Relaxed structures from a DFT study of the etch step O2(g) → O (on 1 Mo and 1 S) + O (on 3 Mo) (O2 breaking its O-O bond) on monolayer MoS2, with one top S in 16 missing

They can include metastable forms, forms that only their symmetry keeps from distorting, and reference structures, such as a clean host or a free molecule. Many lattices were held, and may come from another functional. Learned potentials proposed many of the starting structures, and made any amorphous part.

A slab (16 Mo, 2 O and 31 S atoms, net moment 2 μB), relaxed in r2SCAN+rVV10 with the first atom held:
49
Lattice="12.6927 0 0 -6.3464 10.9922 0 0 0 17.5" pbc="T T F"
S 1.587 0.916 6.052
S 4.771 0.906 6
S 7.937 0.897 6.021
S -0.044 3.649 6.022
S 9.494 3.628 6.048
S 3.155 3.661 5.995
S 6.35 3.659 6.023
S -1.656 6.385 6.043
S 1.527 6.371 6.002
S 4.735 6.396 6.005
S -3.174 9.144 6.023
S -0.031 9.122 5.999
S 3.084 9.106 5.965
S 11.116 0.844 6.089
S 7.872 6.415 6.053
S 6.363 9.201 6.17
Mo 3.198 1.847 7.562
Mo 6.348 1.815 7.566
Mo 9.506 1.791 7.603
Mo 0.018 1.864 7.605
Mo -1.62 4.55 7.597
Mo 1.553 4.554 7.565
Mo 4.731 4.563 7.559
Mo 7.915 4.575 7.6
Mo -3.218 7.331 7.614
Mo -0.044 7.298 7.569
Mo 3.108 7.289 7.557
Mo 6.253 7.287 7.601
Mo 4.546 9.921 7.606
Mo 1.537 10.035 7.564
Mo -1.577 10.056 7.563
Mo -4.626 10.109 7.654
O 5.765 8.838 8.926
S 11.126 0.836 9.134
S 4.776 0.907 9.117
S 7.911 0.88 9.132
S 1.658 1 9.145
S 6.321 3.646 9.125
S 3.164 3.664 9.118
S -1.622 6.389 9.144
S 1.538 6.374 9.12
S 4.683 6.351 9.133
S -0.028 9.128 9.124
S 9.493 3.629 9.157
S -0.021 3.668 9.158
S 7.864 6.43 9.159
S -3.082 9.147 9.173
S 3.015 9.076 9.181
O 6.879 9.677 9.209

A slab (16 Mo, 2 O and 31 S atoms, net moment 2 μB), relaxed in r2SCAN+rVV10 with the first atom held:
49
Lattice="12.6927 0 0 -6.3464 10.9922 0 0 0 17.5" pbc="T T F"
S 1.587 0.916 6.052
S 4.79 0.849 6.043
S 3.144 3.63 6.011
S 6.373 3.593 6.048
S 7.977 0.838 6.095
S -0.039 3.629 6.077
S 9.527 3.588 6.098
S 4.718 6.332 6.052
S -1.636 6.381 6.115
S 1.548 6.376 6.071
S 7.918 6.358 6.095
S -3.177 9.111 6.084
S 0.022 9.107 6.093
S 11.127 0.779 6.208
S 3.243 9.128 6.191
S 6.36 9.089 6.249
Mo 3.201 1.826 7.576
Mo 6.363 1.767 7.611
Mo 1.566 4.536 7.613
Mo 4.732 4.483 7.578
Mo 7.933 4.519 7.636
Mo -0.023 7.281 7.648
Mo -1.58 10.025 7.628
Mo 0.015 1.835 7.661
Mo 9.522 1.774 7.679
Mo -1.607 4.537 7.654
Mo 6.254 7.149 7.671
Mo 3.129 7.237 7.651
Mo -3.219 7.299 7.678
Mo 1.59 10.017 7.674
Mo -4.685 10.164 7.662
Mo 4.803 9.961 7.879
O 6.646 10.004 9.035
S 3.17 3.613 9.148
O 5.734 8.422 9.059
S 4.767 0.882 9.155
S 7.918 0.868 9.213
S 1.681 1.023 9.186
S 6.329 3.593 9.157
S 9.504 3.619 9.214
S -0.005 3.653 9.207
S 4.662 6.205 9.187
S 1.547 6.341 9.2
S 7.892 6.341 9.216
S -1.615 6.374 9.21
S -0.02 9.111 9.207
S -3.175 9.15 9.21
S 11.098 0.914 9.275
S 3.105 9.065 9.277

A slab (16 Mo, 2 O and 31 S atoms, net moment 2 μB), relaxed in r2SCAN+rVV10 with the first atom held:
49
Lattice="12.6927 0 0 -6.3464 10.9922 0 0 0 17.5" pbc="T T F"
S 1.587 0.916 6.052
S 0.001 3.663 5.944
S -1.574 6.395 5.922
S 1.583 6.403 5.943
S 4.748 6.375 5.907
S 7.917 6.364 5.926
S 3.191 9.167 5.947
S 6.421 9.165 5.866
S 4.738 0.889 5.999
S 7.925 0.89 5.979
S 11.112 0.879 5.966
S 3.168 3.635 5.969
S 6.336 3.613 5.958
S 9.512 3.616 5.951
S -0.025 9.166 5.981
S -3.263 9.176 6.058
Mo 6.315 7.308 7.431
Mo 6.335 1.801 7.539
Mo 9.527 1.793 7.523
Mo -0.026 1.865 7.539
Mo 7.921 4.546 7.498
Mo -1.597 4.573 7.489
Mo 1.582 4.579 7.509
Mo 4.763 4.574 7.5
Mo -3.161 7.246 7.487
Mo -0.003 7.313 7.504
Mo 3.186 7.319 7.483
Mo 4.831 10.001 7.48
Mo 1.598 10.054 7.524
Mo 3.192 1.839 7.577
Mo -1.608 10.06 7.563
Mo -4.873 10.154 7.631
O 6.309 9.025 8.521
S 4.777 6.429 9.039
S 7.896 6.408 9.025
S 11.129 0.838 9.069
S 4.759 0.89 9.125
S 7.943 0.887 9.083
S 9.516 3.643 9.057
S -0.035 3.719 9.069
S 3.194 3.714 9.083
S 6.344 3.653 9.068
S -1.582 6.383 9.06
S 1.599 6.417 9.051
S -3.167 9.031 9.071
S 0.011 9.129 9.082
S 3.234 9.132 9.056
S 1.53 1.306 9.323
O -5.01 10.771 9.632

A slab (16 Mo, 2 O and 31 S atoms), relaxed in r2SCAN+rVV10 with the first atom held:
49
Lattice="12.6927 0 0 -6.3464 10.9922 0 0 0 17.5" pbc="T T F"
S 1.587 0.916 6.052
S 6.343 3.644 6.048
S -0.002 3.692 6.049
S 3.162 3.665 6.043
S 9.528 3.665 6.044
S 4.754 0.892 6.067
S 7.929 0.894 6.067
S 11.098 0.92 6.051
S -1.604 6.444 6.083
S 1.599 6.444 6.082
S 4.766 6.405 6.083
S 7.92 6.406 6.081
S -3.21 9.181 6.098
S -0.005 9.167 6.092
S 3.198 9.182 6.098
S 6.34 9.112 6.183
Mo 3.17 1.842 7.607
Mo 6.342 1.817 7.614
Mo 9.515 1.844 7.608
Mo -0.003 1.854 7.6
Mo -1.591 4.592 7.611
Mo 1.587 4.592 7.61
Mo 4.746 4.553 7.607
Mo 7.941 4.553 7.606
Mo -0.003 7.34 7.639
Mo -4.779 10.144 7.648
Mo -1.603 10.071 7.646
Mo 1.593 10.072 7.646
Mo 4.767 10.145 7.646
Mo 6.342 7.234 7.697
Mo -3.199 7.333 7.655
Mo 3.193 7.335 7.656
O 6.34 9.77 8.984
S 4.751 0.922 9.176
S 7.933 0.924 9.176
S 1.595 0.982 9.178
S 11.09 0.984 9.177
S 6.344 3.641 9.163
S -0.002 3.68 9.16
S 3.162 3.659 9.164
S 9.524 3.659 9.165
S 4.726 6.323 9.195
S 7.96 6.322 9.193
S -1.591 6.414 9.188
S 1.585 6.414 9.187
S -3.228 9.173 9.201
S -0.005 9.165 9.201
S 3.219 9.175 9.201
O 6.341 8.401 9.374

A slab (16 Mo, 2 O and 31 S atoms), relaxed in r2SCAN+rVV10 with the first atom held:
49
Lattice="12.6927 0 0 -6.3464 10.9922 0 0 0 17.5" pbc="T T F"
S 1.587 0.916 6.052
S 6.341 9.123 5.981
S -3.168 9.173 6.046
S 4.776 0.93 6.099
S 7.925 0.916 6.123
S 11.073 0.876 6.094
S -0.018 3.645 6.083
S 3.175 3.667 6.111
S 9.476 3.65 6.122
S -1.592 6.388 6.058
S 1.577 6.387 6.084
S 7.886 6.416 6.133
S 3.176 9.141 6.118
S 0.015 9.172 6.086
S 6.325 3.674 6.156
S 4.802 6.428 6.298
Mo -0.015 1.801 7.623
Mo 3.155 1.808 7.64
Mo -1.603 4.565 7.638
Mo -3.155 7.332 7.61
Mo -0.022 7.318 7.62
Mo 4.823 10.031 7.628
Mo -4.804 10.062 7.567
Mo -1.593 10.078 7.63
Mo 6.345 1.83 7.687
Mo 9.513 1.809 7.672
Mo 4.72 4.525 7.741
Mo 1.561 4.559 7.65
Mo 7.914 4.586 7.703
Mo 3.09 7.312 7.699
Mo 6.417 7.466 7.742
Mo 1.595 10.074 7.668
O 6.411 9.256 8.69
S 1.554 0.854 9.169
S 4.739 0.892 9.206
S 7.935 0.899 9.236
S 11.132 0.858 9.202
S -0.027 3.627 9.189
S 3.102 3.583 9.238
S 9.527 3.651 9.226
S -1.595 6.409 9.176
S 1.482 6.393 9.216
S 8.031 6.461 9.204
S -3.217 9.171 9.158
S -0.018 9.15 9.19
S 3.219 9.157 9.218
S 6.343 3.657 9.271
S 4.322 6.201 9.494
O 5.586 7.114 9.643

A slab (16 Mo, 2 O and 31 S atoms, net moment 2 μB), relaxed in r2SCAN+rVV10 with the first atom held:
49
Lattice="12.6927 0 0 -6.3464 10.9922 0 0 0 17.5" pbc="T T F"
S 1.587 0.916 6.052
S 11.079 0.838 6.132
S 4.766 0.861 6.115
S 7.93 0.854 6.14
S -0.018 3.603 6.132
S 3.171 3.621 6.117
S 6.341 3.605 6.141
S -1.598 6.339 6.133
S 1.579 6.349 6.126
S 4.761 6.347 6.128
S 7.902 6.343 6.133
S -3.123 9.073 6.051
S 0.012 9.092 6.117
S 3.167 9.106 6.127
S 6.344 9.102 6.137
S 9.503 3.594 6.152
Mo -4.683 10.062 7.528
Mo -0.018 1.754 7.671
Mo 3.163 1.782 7.655
Mo 6.339 1.768 7.688
Mo 9.513 1.756 7.705
Mo -1.597 4.515 7.693
Mo 1.58 4.516 7.68
Mo 4.747 4.517 7.69
Mo 7.916 4.523 7.706
Mo -3.197 7.265 7.671
Mo -0.008 7.266 7.68
Mo 3.168 7.267 7.68
Mo 6.324 7.264 7.687
Mo -1.585 10.005 7.654
Mo 1.576 10.01 7.689
Mo 4.741 10.004 7.686
O 6.078 8.953 8.986
S 1.571 0.803 9.186
S 4.737 0.844 9.216
S 11.119 0.824 9.248
S -0.005 3.586 9.234
S 3.157 3.59 9.235
S 1.579 6.349 9.236
S 4.748 6.349 9.241
S -1.605 6.358 9.233
S 7.912 6.386 9.247
S -3.227 9.116 9.186
S -0.022 9.096 9.235
S 3.161 9.095 9.241
S 7.916 0.846 9.251
S 6.328 3.595 9.252
S 9.512 3.599 9.254
O 6.044 8.935 10.307

A slab (16 Mo, 2 O and 31 S atoms), relaxed in r2SCAN+rVV10 with the first atom held:
49
Lattice="12.6927 0 0 -6.3464 10.9922 0 0 0 17.5" pbc="T T F"
S 1.587 0.916 6.052
S 6.332 9.156 5.985
S 4.749 0.913 6.091
S 7.916 0.913 6.091
S 11.078 0.917 6.051
S -0.015 3.661 6.078
S 3.163 3.657 6.087
S 6.332 3.656 6.09
S 9.502 3.658 6.087
S -1.6 6.407 6.079
S 1.571 6.407 6.078
S 4.748 6.393 6.05
S 7.916 6.393 6.052
S -3.176 9.165 6.052
S -0.014 9.159 6.087
S 3.147 9.165 6.05
Mo -0.014 1.808 7.615
Mo 3.152 1.821 7.638
Mo 6.333 1.828 7.648
Mo 9.512 1.821 7.638
Mo -1.604 4.574 7.637
Mo 1.575 4.573 7.636
Mo 4.748 4.585 7.638
Mo 7.916 4.585 7.638
Mo -3.205 7.333 7.615
Mo -0.015 7.326 7.637
Mo 3.176 7.334 7.614
Mo 6.331 7.348 7.563
Mo -4.796 10.059 7.564
Mo -1.61 10.068 7.638
Mo 1.581 10.069 7.638
Mo 4.766 10.059 7.562
O 6.331 9.155 8.739
S 1.549 0.855 9.165
S 4.737 0.906 9.198
S 7.927 0.907 9.199
S 11.116 0.854 9.165
S -0.014 3.64 9.182
S 3.159 3.66 9.193
S 6.332 3.67 9.199
S 9.506 3.66 9.194
S -1.618 6.417 9.182
S 1.589 6.417 9.181
S 4.783 6.456 9.164
S 7.882 6.457 9.165
S -3.248 9.162 9.165
S -0.014 9.155 9.194
S 3.22 9.163 9.165
O 6.327 9.153 10.111
